Sc2Pd3Au2 in C2/m; r2SCAN; mean ε2 over 800–2500 nm (interband only, no Drude term): 29
tetragonal Pt2TaGa in P4/mmm; r2SCAN; mean ε2 over 800–2500 nm (interband only, no Drude term): 34
cubic CsCmO3 in Pm-3m; r2SCAN; mean ε2 over 800–2500 nm (interband only, no Drude term): 14
orthorhombic TaRu in Pmma; r2SCAN; mean ε2 over 800–2500 nm (interband only, no Drude term): 38
monoclinic NbPdSi in P21/m; r2SCAN; mean ε2 over 800–2500 nm (interband only, no Drude term): 34
tetragonal V2CrCo in P4/mmm; r2SCAN; mean ε2 over 800–2500 nm (interband only, no Drude term): 36
tetragonal Rh2ZnIn in P4/mmm; r2SCAN; mean ε2 over 800–2500 nm (interband only, no Drude term): 17
Ta3WTe2S6 in Imm2; r2SCAN+rVV10; mean ε2 over 800–2500 nm (interband only, no Drude term): 7.8